Calculated properties

| crystal | space group | case | method | remark | result |
|---|---|---|---|---|---|
| RhSi | Pnma, no. 62 | Sb diffusion via vacancies, on Si's site, paired with a vacancy of Si, axes b < a < c | r2SCAN | - | Bader charge of Sb (at the transition state) 0.45 e; magnetic moment of Sb (at the transition state) 0 μB; relaxation volume (at the transition state) 8.6 Å³; shortest Sb-Rh distance (at the transition state) 2.44 Å; shortest Sb-Si distance (at the transition state) 2.54 Å |
| Ni2Si | Pnma, no. 62 | Sb diffusion via vacancies, starting from Sb on Ni's site and a vacancy of Ni, whose lowest pair has Sb moved to Si's site, axes b < a < c | r2SCAN | - | Bader charge of Sb (in the lowest state) 0.36 e; magnetic moment of Sb (in the lowest state) 0 μB; relaxation volume (in the lowest state) 9.4 Å³; shortest Sb-Ni distance (in the lowest state) 2.37 Å; shortest Sb-Si distance (in the lowest state) 2.74 Å |
| added Sb atom in a-Hf41Si11N48 | - | relaxed from the largest voids, mean over sites | r2SCAN | a learned potential made the glass | Bader charge of Sb (at the easiest hop's saddle) -0.81 e; Bader volume of Sb (at the easiest hop's saddle) 32.3 Å³; magnetic moment of Sb (at the easiest hop's saddle) 0 μB; distance from Sb to its nearest atom (at the easiest hop's saddle) 2.51 Å |
| Pd2Si | P-62m, no. 189 | Sb interstitial migration | r2SCAN | - | Bader charge of Sb (in the lowest state) 0.53 e; magnetic moment of Sb (in the lowest state) 0 μB; relaxation volume (in the lowest state) 26.1 Å³; shortest Sb-Pd distance (in the lowest state) 2.52 Å; shortest Sb-Si distance (in the lowest state) 2.96 Å |
| HfN | Fm-3m | added Sb atom, having taken the site of one N, which it pushed off | r2SCAN | - | Bader charge of Sb -1.44 e; magnetic moment of Sb 0 μB; relaxation volume 38.7 Å³; shortest Sb-Hf distance 2.54 Å; shortest Sb-N distance 3.15 Å |
| (-111)-oriented monoclinic HfO2 after surface hydroxylation (2.3 × 10¹⁴ terminal and 2.3 × 10¹⁴ bridging OH groups/cm²) | - | Sb atom (in C4H12N2Sb; bonded to 2 N, and to O of the surface) of the adsorbed product of the step O-H* + Sb(NMe2)3 → O-Sb(NMe2)2* + HNMe2, coverage 0.76 per nm² | r2SCAN on r2SCAN+rVV10 geometries | the product may have lower forms | Bader charge of Sb (ground state) 1.66 e |